Calculated properties

[HSE06] monoclinic hafnium oxide (P2_1/c, #14), tin–lithium complex (Sn_Hf–Li_i), charge 0, spin 1/2, about C1 symmetry, nucleus: O with 3 Hf at 2.11 to 2.24 Å and 1 Sn at 2.20 Å, 2.2 Å from the atom with the most spin (remark: this charge is never the stable one): spin-up minus spin-down p occupation in the atom's PAW sphere = 0.037 electrons
[r2SCAN] Re (P63/mmc), Au on Re's site at the I2 stacking fault on (0001) (remark: this method missed its lab check): change in fault energy per 1% of sites, estimated for a dilute random solid solution = 18.0 mJ/m²
[rev-vdW-DF2] reaction Ni(Me-amd)2(g) + [Al(CH3)2Cl]2(g) → NiAl(s) + Al(Me-amd)Cl2(g) + CH3NC(CH3)NCH2(g) + 1/2 H2(g) + 4 CH3(g), Me-amd: N,N'-dimethylacetamidinate (remark: this method missed its lab check, putting depositions too far uphill): ΔE_elec of reaction = 6.17 eV, Gibbs free energy of reaction at 200 °C and 1 bar partial pressure of each gas = 2.52 eV, Gibbs free energy of reaction at 300 °C and 1 bar partial pressure of each gas = 1.87 eV, Gibbs free energy of reaction at 400 °C and 1 bar partial pressure of each gas = 1.23 eV
[harmonic transition-state theory on r2SCAN+rVV10//rev-vdW-DF2] reaction RuCp2* → Ru(Cp)* + (Cp)* on Ru(10-15) precovered with 8.9 CO per nm², surface cell area 1.69 nm² (remark: the same calculation in rev-vdW-DF2 missed its lab check on clean surfaces' barriers; the saddle has no imaginary mode on a rigid slab; any barrier to entering the layer is left out; may be too fast, as any rise to the separated fragments isn't counted): log10(sr) at 300 °C, with sr the reactive sticking coefficient without blocking by the layer = 0.0
[HSE06-D3(BJ)//r2SCAN+rVV10] amorphous Si3N4 with 4.3 NH2 and 4.3 NH per nm², etch step (*N)2Si(OH)2 + H2O(g) + H2O(g) → (*N)Si(OH)3 + *NH + H2O(g) (H2O breaking the Si-N back bond, with a second H2O as the proton's relay; once the site has reacted with 1 H2O), at the Si that starts bonded to O at 1.63, O at 1.66, N at 1.75 and N at 1.79 Å, whose 1.75 Å bond breaks, 1.16 nm² cell (remark: its edge-sharing tetrahedra may be unusually reactive; one patch of a glass that a learned potential made; one site of one small amorphous model; the surface is metastable, as it has a lower form): computed electronic band gap of the thin slab model at the end of the step, including surface states, with any evolved gas removed = 4.50 eV, E_HOMO − E_vac of the slab (after the step, any gaseous product desorbed) = -5.38 eV, lowest unoccupied energy level of the slab relative to vacuum after the reaction step and removal of any gaseous product = -0.88 eV
[r2SCAN+rVV10] a shorted capacitor of wurtzite Al0.67Sc0.33N (0001) between Mo(110) electrodes, 8 cation planes thick, ordered alloy with zigzag chains of the rarer cation, bcc Mo strained to fit the film, abrupt single-domain model, with Ru in place of the metal of the electrode's first plane at its top interface, polarized toward the top interface (remark: not checked against measurements; an electrode reconstructed): out-of-plane polarization at the film center normalized to the bulk value = 102 %
[HSE06-D3(BJ)//r2SCAN+rVV10 with a CCSD(T) cluster correction] H-Si(100) surface (2×1, 1 H on each dimer atom), etch step (*Si)2(*SiH)Si• + CH3Cl(g) → (*Si)2(*SiH)SiCl + CH3(g) (the dangling bond taking Cl from CH3Cl), 1.18 nm² surface cell (remark: not checked against measurements): reactant adsorption energy (negative if bound) = -0.26 eV, ΔE (separated reactants → separated products) = -0.56 eV, reaction energy before product desorption (relative to isolated reactants) = -0.62 eV, E_des of the gaseous product = 0.06 eV
[ωB97M-V/SMD//B3LYP-D4 with no outer waters] aqueous [Au(SO4)2(H2O)2]⁻, square planar, singlet, ligand bound by 2 sulfuryl O; ligand, in any protonation state: sulfate: energy of the highest occupied molecular orbital = -10.445 eV, orbital energy of the possibly diffuse LUMO = -1.982 eV, continuum-model energy of solvation = -382.8 kJ/mol, dipole moment about the center of mass = 20.71 D
[r2SCAN] cubic MgZn7Se8 (F-43m, #216), magnesium-site phosphorus (PMg), ordered alloy: P–Zn nearest-neighbour bond length for charge -1 = 2.37 angstrom, P displacement from the ideal lattice site, charge state -1 = 0.86 angstrom
[PBEsol] single Ga adatom on the Pd(100) surface: d(ad–Pd), shortest, most stable site = 2.42 angstrom, Δz from the clean surface's topmost atom, at the most stable binding site = 1.38 angstrom, q_Bader at the most stable adsorption site = 0.55 e, magnitude of the adatom's Hirshfeld magnetic moment (spin only) at the lowest-energy site = 0.00 μB
[HSE06] alpha-Al2O3 (R-3c), Ge on Al's site next to Hf on Al's site, charge +1, spin 1/2, about C3 symmetry, nucleus: O with 2 Al at 1.83 Å and 1 Hf at 2.06 Å, 2.34 Å from the atom with the most spin, mean of 3 alike (remark: this charge is never the stable one): isotropic hyperfine interaction with the oxygen-17 nucleus = -76.9 MHz, uniaxial hyperfine constant b of the oxygen-17 nucleus (A∥ = a + 2b) = -18.2 MHz, ¹⁷O quadrupole coupling constant = -2.49 MHz, asymmetry parameter of the electric-field-gradient (EFG) tensor = 0.88, net unpaired spin inside the atomic Voronoi polyhedron = 0.113 electrons, s-projected spin magnetization within the atom's PAW sphere = 0.009 electrons
[r2SCAN+rVV10] Ge(111) with every top Ge atom bearing a single H, etch step (*Ge)3Ge(OCH3) + HCl(g) → (*Ge)2GeCl(OCH3) + *GeH (HCl breaking the Ge-Ge back bond), 1.25 nm² surface cell: new Ge–Cl bond length in the product = 2.21 angstrom, new Ge–H bond length in the product = 1.54 angstrom
[r2SCAN] GaN (gallium nitride), arsenic–zinc complex (AsN–ZnGa), lowest-energy configuration for each charge state (remark: the spin is unsure; not checked against measurements): charge-state transition level (+/0) referenced to the VBM = 0.19 eV, pressure dependence of the (+1/0) level above EV, d(ET − EV)/dP = 2 meV/GPa, pressure coefficient of the (+1/0) transition level relative to the conduction band, as depth below the CBM = 34 meV/GPa
[r2SCAN on HSE06 geometries] m-zirconia, fluorine–scandium complex (FO–ScZr), q = +1, S = 1/2, 3-fold coordinated O site with a mean Zr–O distance of 2.09 Å, approximate C1 symmetry: total fluorine spin population = 0.01 electrons, total oxygen spin population = 1.05 electrons, total scandium spin population = -0.01 electrons, total zirconium spin population = -0.04 electrons
[PBEsol on HSE06 geometries] A-lanthanum oxide, fluorine–vacancy complex (FO–VLa), q = -3, S = 1/2, 4-fold coordinated O site with a mean La–O distance of 2.39 Å, approximate Cs symmetry: total fluorine spin population = 0.05 electrons, total lanthanum spin population = 0.55 electrons, total oxygen spin population = 0.40 electrons
[binary-encounter-Bethe (BEB) theory on G0W0 levels//ωB97X-D3(BJ)] gaseous InCl2(NH2), name: amidodichloroindium (remark: not checked against measurements): electron energy at which the ionization cross section peaks = 74 eV
[r2SCAN] amorphous ternary oxide containing indium and zinc in a mole ratio of 2 to 1, Zn atom (bonded to 4 O at 1.94 to 2.14 Å), quenched sample no. 5, free of defects (remark: such values missed their lab check; a learned potential made the glass): ⁶⁷Zn quadrupole coupling C_Q (eQV_zz/h) = 31.9 MHz, EFG tensor asymmetry = 0.69
[LAK on r2SCAN geometries] crystalline germanium (Fd-3m) doped to 1.4×10²¹ cm⁻³ with substitutional beryllium (3.12 atomic percent), periodically doped with neutral impurities, r2SCAN cell parameters from before doping, excluding SOC, CB edge read at the L point (remark: not checked against measurements): energy shift on doping of the lowest component of the split conduction band minimum = 0.118 eV, spectral weight of the lowest CBM-derived level = 75 %, doping-induced shift of the second-lowest level of the split conduction band edge = 0.444 eV, fraction of conduction-band-edge spectral weight in the second lowest of the split levels = 20 %
[LAK on r2SCAN geometries] amorphous In-Ga-Zn oxide (In:Ga:Zn = 2:3:1), In atom (bonded to 5 O; 3.35 Å from the defect) at interstitial H (charge +1; as a hydroxyl; nearest metals Ga at 2.5 Å, In at 2.6 Å, In at 2.6 Å, In at 2.8 Å and Zn at 3.2 Å) (remark: such values missed their lab check, which had only other elements; a learned potential made the glass; includes a lasting rearrangement of the glass): C_Q(¹¹⁵In) = 255 MHz
[r2SCAN+rVV10] surface obtained from the bare (111) face of bixbyite-structured Y2O3 by exchanging 1.5 O per nm² for 2 Br apiece, reaction O(surface) + Br2(g) → 2 Br(surface) + 1/2 O2(g), 1.94 nm² surface cell (remark: not checked against measurements): average reaction energy from zero to this coverage = -2.44 eV
[r2SCAN] amorphous InGaZnO4, O atom (bonded to 3 In and 1 Zn; 2.70 Å from the defect) at an O vacancy with one H 2.7 Å away (charge -1; as H on metal; the missing O was bonded to 1 In and 3 Zn; the metals nearest to the vacant site are In at 1.4 Å, Zn at 2.2 Å, Zn at 2.4 Å, Zn at 3.0 Å and In at 3.2 Å) (remark: such values missed their lab check; a learned potential made the glass; metals trap two of the electrons, and in HSE06 such forms are almost never as stable as charge +1; includes a lasting rearrangement of the glass): C_Q (e²qQ/h) of ¹⁷O = 2.69 MHz, EFG tensor asymmetry = 0.69
[r2SCAN] amorphous ternary oxide containing gallium and zinc in a mole ratio of 5 to 1, H atom (neighbours Ga at 1.55 Å (which has 3 O); nearest O at 2.56 and 2.57 Å) at interstitial H (charge -1; as H on metal; nearest metals Ga at 1.5 Å, Ga at 2.5 Å, Ga at 2.8 Å, Ga at 2.9 Å and Ga at 2.9 Å) (remark: such values missed their lab check, which had only other elements; a learned potential made the glass; usually not the lowest form at this charge; includes a lasting rearrangement of the glass): electric quadrupole coupling constant C_Q of the ²H nucleus = 0.084 MHz, EFG tensor asymmetry = 0.05
[B2GP-PLYP-D3(BJ)//ωB97X-D3(BJ)] gas-phase dissociation P(NEt2)2(OH) → P(NEt2)(OH) + NEt2 (remark: not checked against measurements): bond strength (BDE, 0 K) = 3.00 eV
[rev-vdW-DF2] CHC adsorbed on Ir(100): q_Bader(ads) = -0.43 e, ΔΦ_ads at an area of 1.19 nm² per adsorbate = -0.25 eV, highest adsorbate normal-mode frequency (harmonic approximation) = 3080 cm^-1
[r2SCAN-D4//ωB97X-D3(BJ)] gas-phase ion-pair formation e⁻ + NbF5(NMe3) → NbF4(NMe3)⁺ + F⁻ + e⁻ (remark: not checked against measurements): reaction threshold energy from thermochemistry at 0 K = 8.92 eV
[r2SCAN] zinc-blende SiGe, phosphorus–fluorine complex (P_Si–F_i), an ordered alloy, charge 0, Cs symmetry, local vibrational mode: the 3rd highest of 7, in a phonon gap: kinetic energy distribution (KED) fraction for the P atom in the defect = 0.71, higher of the kinetic energy distribution (KED) fractions for the 2 germanium atoms 2.44 Å from the defect's phosphorus = 0.04, lesser of the fractional contributions to the mode kinetic energy from the 2 Ge neighbours 2.44 Å away from the P of the defect = 0.04, angle of the mode eigenvector to a ⟨110⟩ axis at the defect's phosphorus atom = 1 deg
[ωB97X-D3(BJ)] gas-phase formation of SiBrCl3 and H2 from SiHCl3 and HBr by protonolysis: r_Si–Br (new bond in product 1) = 2.18 angstrom, Mayer bond order (MBO) of the newly formed Si–Br bond in the first product = 1.25, Hirshfeld partial charge on the Si atom of the first product = 0.32 e, r(H-H) for the newly formed bond in product 2 = 0.76 angstrom, second-product Mayer bond order for the new H-H bond = 1.00
[HSE06 on r2SCAN geometries] amorphous ternary oxide containing indium and gallium in a mole ratio of 1 to 1, O atom (bonded to 1 In and 2 Ga at 1.85 to 2.19 Å), quenched sample no. 8, free of defects (remark: such values missed their lab check; a learned potential made the glass): C_Q (e²qQ/h) of ¹⁷O = 3.09 MHz
[HSE06 at r2SCAN's lattice] rutile germanium dioxide (P4_2/mnm, #136), silicon–vacancy complex (SiGe–VO), C2v-symmetric defect, net charge +2: smallest bond length r(Si–O) at the defect centre = 1.658 angstrom
[r2SCAN] tetragonal MoSi2 (molybdenum disilicide) (I4/mmm, #139), phosphorus in an interstitial position (P_i), a further low-energy defect structure, host Si shifted out of lattice positions, 4 Si and 3 Mo around the P atom, which lies 0.73 Å from the closest ideal Si site (remark: rough, from a coarse k-mesh): defect relaxation volume = 18.8 Å³
[B3LYP-D4/C-PCM] SiF3-C(SiH3)3 dissolved in water, unreacted, with the bond to be attacked shown as a dash: silicon–carbon separation along the bond to the leaving group = 1.812 angstrom
[B2GP-PLYP-D3(BJ)//ωB97X-D3(BJ)] dissociation of gaseous PCl2(NiPr2) into PCl2 and NiPr2 (remark: not checked against measurements): bond strength (BDE, 0 K) = 3.10 eV